With revPBE, we obtain for PtRu5 (No. 164) an electronic density of states near the Fermi level (within about 0.2 eV) of 1.028 states/eV per atom.
With r2SCAN+rVV10, we obtain for VPtSi (No. 189) (remark: not the ground state) an electronic density of states near the Fermi level (within about 0.2 eV) of 0.539 states/eV per atom, a near-EF spin polarization of 7.46 % and a largest local magnetic moment (spin contribution) of 1.458 μB.